NaGaIn2Cl6 in R-3
functional: GGA-PBEsol
bulk modulus: 19 GPa

Tl3NbO4 in Imm2, at 4 GPa
functional: GGA-PBEsol
V/N: 18 Å3/atom

Au2AgIn in P4/mmm
functional: GGA-PBEsol
bulk modulus: 126 GPa

Co3Ga2Ge in Cmmm
functional: LDA
theoretical bandgap energy: 0.0 eV